formula	case	method	remark	result
amorphous InGaZnO4 (cooled at 3 K/ps)	O atom (bonded to 1 In, 1 Ga and 2 Zn; 3.07 Å from the defect) at an O vacancy (charge +2; the missing O was bonded to 1 In, 1 Ga and 2 Zn; nearest metals Zn at 2.1 Å, Zn at 2.3 Å, In at 2.5 Å, Zn at 3.0 Å and Ga at 3.1 Å)	HSE06 on r2SCAN geometries	such values missed their lab check; a learned potential made the glass; includes a lasting rearrangement of the glass	¹⁷O quadrupolar coupling constant C_Q -1.73 MHz
amorphous In-Ga-Zn-O (In:Ga:Zn = 2:1:1)	O atom (bonded to 3 In and 1 Ga; 3.89 Å from the defect) at interstitial H (charge +1; as a hydroxyl; nearest metals Ga at 2.4 Å, In at 2.5 Å, Zn at 2.6 Å, In at 2.6 Å and Zn at 3.0 Å)	r²SCAN	such values missed their lab check; a learned potential made the glass	¹⁷O quadrupolar coupling constant C_Q 1.89 MHz; quadrupolar asymmetry parameter ηQ 0.79